V_Bi in ferroelectric SrBi2Nb2O9 (at the defect's most favorable μ limit) was studied in r²SCAN with HSE06 band edges, where its formation energy with the Fermi level at midgap equals 3.03 eV.